{"formula": "tin adatom on rhodium (110)", "xc": "r²SCAN+rVV10", "remark": "this method missed its lab check on barriers; the slab's magnetism may be an artefact", "hopping diffusion barrier in the easiest direction [eV]": 0.394, "hopping diffusion barrier in the second easiest direction [eV]": 1.291, "barrier for exchange with a surface atom [eV]": 0.771}
{"formula": "zirconium adatom on molybdenum (211)", "xc": "RPBE", "remark": "the same calculation in r2SCAN+rVV10 missed its lab check on barriers", "hopping diffusion barrier in the easiest direction [eV]": 0.396, "hopping diffusion barrier in the second easiest direction [eV]": 2.297, "barrier for exchange with a surface atom [eV]": 1.370}
{"formula": "titanium adatom on iridium (110)", "xc": "RPBE", "remark": "the same calculation in r2SCAN+rVV10 missed its lab check on barriers", "hopping diffusion barrier in the easiest direction [eV]": 0.382, "hopping diffusion barrier in the second easiest direction [eV]": 1.270, "barrier for exchange with a surface atom [eV]": 0.769}
{"formula": "a single Cu adatom on monolayer WS2 under 3% of biaxial tension", "xc": "GGA-PBEsol", "remark": "the same calculation in r2SCAN+rVV10 missed its lab check on barriers", "hopping diffusion barrier in the easiest direction [eV]": 0.298}
{"formula": "a single Y adatom on Cu(111)", "xc": "r²SCAN+rVV10", "remark": "this method missed its lab check on barriers", "hopping diffusion barrier in the easiest direction [eV]": 0.017}
{"formula": "isolated W adatom on one Ru layer pseudomorphic with Pt(111)", "xc": "GGA-PBEsol", "remark": "not checked against measurements; the adatom is metastable, as it's lower once it enters or rearranges the surface; the added element's arrangement is assumed", "hopping diffusion barrier in the easiest direction [eV]": 0.475, "barrier for exchange with a surface atom [eV]": 0.829}
{"formula": "oxygen adatom on palladium (100)", "xc": "r²SCAN+rVV10", "remark": "this method missed its lab check on barriers; the slab's magnetism may be an artefact", "hopping diffusion barrier in the easiest direction [eV]": 0.299}
{"formula": "single Ni adatom on 3% biaxially tensile-strained W(110)", "xc": "r²SCAN+rVV10", "remark": "not checked against measurements", "hopping diffusion barrier in the easiest direction [eV]": 0.484}